DFT (LDA) gives WMoS3Te in P3m1 (+1.5% biaxial strain in the (0001) plane) a calculated electronic band gap of 0.0 eV.

PET-OMat-S+D3(BJ) (machine-learned potential) predicts that rhombohedral molybdenum(IV) sulfide has a lowest optical phonon frequency at Γ (imaginary shown as negative) of 283.7 cm⁻¹.

PET-OMAD-S (machine-learned potential) predicts that hexagonal TaMoN2 in #187 has a lowest optical phonon frequency at Γ (imaginary shown as negative) of 154.5 cm⁻¹.

rSCAN predicts that orthorhombic BiNbSe4 in #65 has a calculated electronic band gap of 0.0 eV.

Experiment gives unstrained GaAs (sphalerite, F-43m) a band gap of 1.43 eV (at Γ). HSE06@PBE predicts that wurtzite gallium(III) arsenide (-0.8% uniaxial strain along [1-100]) has a calculated lowest direct band-gap energy E_dir of 1.100 eV.

DFT (LDA) predicts that monoclinic ordered MoSe0.75S1.25 in #8 (-1.2% biaxial strain in the (100) plane) has a hole conductivity effective mass (directional harmonic mean) of 0.910 m0.

DFT-PBEsol gives orthorhombic ordered GaP0.125As0.75Sb0.125 in #25 (+1% biaxial strain in the (001) plane) a d_max from Ga to its first coordination shell of 2.600 Å and an out-of-plane strain normal to (001) of -0.921 %.

optB88-vdW gives hexagonal ordered W0.25Mo0.75S2 in #187 (-2.4% biaxial strain in the (0001) plane, other dimensions held) a calculated electronic band gap of 0.9 eV.

DFT-r2SCAN predicts that monoclinic NbTi3O8 in #10 has an average DOS within approximately ±0.4 eV of the Fermi level of 0.329 states/eV per atom.

PBE+U gives Fe-microcline (KFeSi3O8) a magnetic moment of 0.0 μB/atom.

PET-MAD-S 1.6 (machine-learned potential) predicts that hexagonal ordered W0.5Mo0.5N in #187 (+1% biaxial strain in the (0001) plane) (remark: without LO-TO splitting) has a maximum zone-center phonon frequency (no LO-TO splitting) of 505 cm⁻¹.

DFT-PBE predicts that tetragonal MnCu3N in #123 (remark: not the ground state) has an average DOS within approximately ±0.2 eV of the Fermi level of 0.442 states/eV per atom, a spin polarisation near the Fermi level of -52.23 % and a maximum site-projected spin moment of 2.901 μB.